At the r2SCAN level, a Si dangling bond (backed by three Si, a centre of the Pb family) with B in place of the Si near the interface of SiO2 on Si(001) (model 3) (0.9 Å into the Si from interface 1) (remark: one site in one model; not checked against measurements) shows a passivation reaction energy (negative if exothermic) exchanging atoms with α-rhombohedral B and Si (Fermi level at mid-gap of Si) of 0.02 eV. According to PBEsol ΔSCF on r2SCAN+rVV10 geometries, a B atom (in B2H6; bonded to 4 H) of reacted B2H6 (rearranged) on amorphous Si3N4 with 4.3 NH2 and 4.3 NH per nm² (coverage 0.86 per nm²) (remark: not checked against measurements; one small patch, and a learned potential made the glass; the surface is metastable, as it has a lower form; other products may be lower) has a core-level B 1s binding-energy shift (relative to B bonded to 4 H and B in gaseous B2H6) of -4.47 eV. According to r2SCAN-D4//PBE0-D3(BJ), the gas-phase reaction SnCl4 + NH3 → SnCl3(NH2) + HCl (remark: not checked against measurements) has a reaction enthalpy at 298 K of 68.4 kJ/mol. According to transition-state theory on ωB97M-V//r2SCAN+rVV10, the ligand transfer Cl* + CF3COOH → CF3COO* + HCl, which hands CF3COO to a top Ni atom (originally bonded to 5 Cl) on (10-14) surface of NiCl2 (1.44 nm² supercell) (remark: r2SCAN+rVV10 missed its lab check on barriers; a lower path may exist; the products lie above the transition state) has a log10 of the rate of crossing the barrier in s⁻¹ (from the gas at 1 Torr, per free site, 150 °C) of 0.0, a log10 of the rate of crossing the barrier in s⁻¹ (from the gas at 1 Torr, per free site, 250 °C) of 0.0, a log10 of the rate of crossing the barrier in s⁻¹ (from the gas at 1 Torr, per free site, 350 °C) of 0.1, a log10 of the rate constant of crossing the barrier in s⁻¹ (from the adsorbed state, 150 °C) of 2.4, a log10 of the rate constant of crossing the barrier in s⁻¹ (from the adsorbed state, 250 °C) of 4.4 and a log10 of the rate constant of crossing the barrier in s⁻¹ (from the adsorbed state, 350 °C) of 5.8. According to r2SCAN+rVV10, a Xe atom (bonded to Mo of the surface) of reacted XeF2 (split into Xe (on Mo) and 2 × F (on Mo)) on clean Mo(110) surface (0.89 nm⁻² coverage) (remark: other products may be lower) has a bond length Xe-Mo (to the surface) of 3.21 Å and a height above the adsorbate-free surface's top heavy atom of 3.2 Å. According to PBEsol on HSE06 geometries, interstitial H (charge +1; 3.0 Å into the amorphous SiO2 from the interface; nearest its centre are H at 0.0 Å, O at 1.0 Å and O at 1.8 Å) in a stack of Si0.75Ge0.25(110)/SiO2 heterostructure with the Si0.75Ge0.25 epitaxially strained to Si (remark: atoms' shifts narrowly missed their lab check; one small model of the interface) has an initial-state O 1s binding-energy shift caused by the defect (one atom 1.0 Å from the defect's centre) of 3.24 eV, an initial-state O 1s binding-energy shift caused by the defect (one atom 1.8 Å from the defect's centre) of 1.28 eV, an initial-state Si 2p binding-energy shift caused by the defect (one atom 2.4 Å from the defect's centre, the lower in value of 2 sorts there) of 1.35 eV, an initial-state Si 2p binding-energy shift caused by the defect (one atom 2.4 Å from the defect's centre, the higher in value of 2 sorts there) of 1.42 eV, an initial-state O 1s binding-energy shift caused by the defect (one atom 2.7 Å from the defect's centre) of 0.57 eV and an initial-state O 1s binding-energy shift caused by the defect (one atom 2.8 Å from the defect's centre, the lower in value of 2 sorts there) of 0.89 eV. At the r2SCAN level, an O atom (bonded to 1 Ga and 3 Zn; 2.96 Å from the defect) at an O vacancy holding one H (charge -1; as H on metal; the missing O was bonded to 2 Ga and 2 Zn; nearest metals Ga at 1.3 Å, Zn at 1.8 Å, Zn at 2.1 Å, Zn at 3.2 Å and Zn at 3.4 Å) in amorphous Ga-Zn-O with Ga:Zn = 1:1 (remark: not checked against measurements; a learned potential made the glass; metals trap two of the electrons, and in HSE06 such forms are almost never as stable as charge +1; without the cell's charged background, about 0.2 eV higher per unit of positive charge; with the core hole its sign may differ) shows an initial-state O 1s binding-energy shift (relative to its element's mean in the defect-free film) of 0.32 eV and an initial-state O 1s binding-energy shift (relative to the same atom without the defect) of -0.04 eV. According to LAK on r2SCAN geometries, an In atom (bonded to 5 O; 3.65 Å from the defect) at interstitial H (charge +1; as a hydroxyl; nearest metals In at 2.7 Å, In at 2.7 Å, In at 2.8 Å, In at 3.0 Å and In at 3.1 Å) in amorphous 4:1:1 indium-gallium-zinc oxide (remark: such values missed their lab check, which had only other elements; a learned potential made the glass; the structure isn't a minimum in HSE06; includes a lasting rearrangement of the glass) has a quadrupole coupling C_Q of ¹¹⁵In of 209 MHz.